{"formula": "Zr2VWS8", "case": "nanosheet", "xc": "PBEsol", "remark": "not the ground state", "average nearest-neighbor distance [Å]": 2.421, "thickness excluding van der Waals radii [Å]": 3.060, "a-axis lattice constant [Å]": 6.796, "cell parameter along the b axis [Å]": 11.81, "V–neighbour distance averaged over the 6 closest atoms [Å]": 2.395, "W–neighbour distance averaged over the 6 closest atoms [Å]": 2.419}
{"formula": "AgInTe2", "sg": "R3m", "case": "(11-20) facet, 9.3 Å film", "xc": "PBE", "average nearest-neighbor distance [Å]": 2.772, "z_max − z_min of the slab's atomic positions [Å]": 8.027, "closest atom–atom distance [Å]": 2.724}
{"formula": "Ga2AlAs3", "sg": "Imm2", "case": "(100) facet, 8.0 Å film", "xc": "r2SCAN", "average nearest-neighbor distance [Å]": 2.432, "z_max − z_min of the slab's atomic positions [Å]": 6.511, "closest atom–atom distance [Å]": 2.418}
{"formula": "CsMgCl3", "sg": "P6_3/mmc", "case": "(10-10) facet, 18.7 Å film", "xc": "PBEsol", "average nearest-neighbor distance [Å]": 2.696, "z_max − z_min of the slab's atomic positions [Å]": 16.44, "closest atom–atom distance [Å]": 2.464}
{"formula": "MoSSe", "sg": "P3m1", "case": "nanosheet, 2 layers", "xc": "PBE+D3(BJ)", "average nearest-neighbor distance [Å]": 2.446, "thickness excluding van der Waals radii [Å]": 9.538, "average interlayer spacing [Å]": 6.352}
{"formula": "Sn4S4Te3Se", "sg": "P3m1", "case": "nanosheet, 1 layer", "xc": "PBE+D3(BJ)", "average nearest-neighbor distance [Å]": 2.705, "thickness excluding van der Waals radii [Å]": 3.335, "a-axis lattice constant [Å]": 7.647}
{"formula": "NbMn", "sg": "Cmmm", "case": "(010) facet, 11.3 Å film", "xc": "PBE", "average nearest-neighbor distance [Å]": 2.573, "z_max − z_min of the slab's atomic positions [Å]": 9.242, "closest atom–atom distance [Å]": 2.538}
{"formula": "AuAgAl", "sg": "R3m", "case": "(11-20) facet, 5.9 Å film", "xc": "PBEsol", "average nearest-neighbor distance [Å]": 2.561, "z_max − z_min of the slab's atomic positions [Å]": 4.247, "closest atom–atom distance [Å]": 2.534}
{"formula": "Y2GaInN4", "sg": "R-3m", "case": "(11-20) facet, 6.7 Å film", "xc": "r2SCAN", "average nearest-neighbor distance [Å]": 2.101, "z_max − z_min of the slab's atomic positions [Å]": 5.290, "closest atom–atom distance [Å]": 1.837}
{"formula": "SrZrO2", "sg": "R3m", "case": "(11-20) facet, 5.5 Å film", "xc": "r2SCAN", "average nearest-neighbor distance [Å]": 2.079, "z_max − z_min of the slab's atomic positions [Å]": 4.021, "closest atom–atom distance [Å]": 1.906}
{"formula": "AgInSe2", "sg": "P4/nmm", "case": "(100) facet, 5.9 Å film", "xc": "PBEsol", "average nearest-neighbor distance [Å]": 2.666, "z_max − z_min of the slab's atomic positions [Å]": 4.077, "closest atom–atom distance [Å]": 2.570}
{"formula": "AgCuIn4", "sg": "I422", "case": "(100) facet, 6.8 Å film", "xc": "r2SCAN", "average nearest-neighbor distance [Å]": 2.734, "z_max − z_min of the slab's atomic positions [Å]": 5.589, "closest atom–atom distance [Å]": 2.690}
{"formula": "NiSi", "case": "slab model of the (001) surface, about 11 Å thick, with Co for the outermost Ni", "xc": "PBEsol", "average nearest-neighbor distance [Å]": 2.245, "thickness excluding van der Waals radii [Å]": 9.372, "dNN between a substituted site and the rest of the film [Å]": 2.209}
{"formula": "TiO2-II", "sg": "Pbcn", "case": "(100) surface, 9.1 Å film", "xc": "PBEsol", "average nearest-neighbor distance [Å]": 1.837, "z_max − z_min of the slab's atomic positions [Å]": 8.854, "closest atom–atom distance [Å]": 1.769}
{"formula": "orthorhombic PtSi", "case": "(010) facet, 5.5 Å film", "xc": "PBE", "average nearest-neighbor distance [Å]": 2.397, "z_max − z_min of the slab's atomic positions [Å]": 3.502, "closest atom–atom distance [Å]": 2.383}
{"formula": "BaIn4", "sg": "I4/mmm", "case": "(100) surface, 7.4 Å film", "xc": "PBEsol", "average nearest-neighbor distance [Å]": 3.114, "z_max − z_min of the slab's atomic positions [Å]": 5.386, "closest atom–atom distance [Å]": 2.931}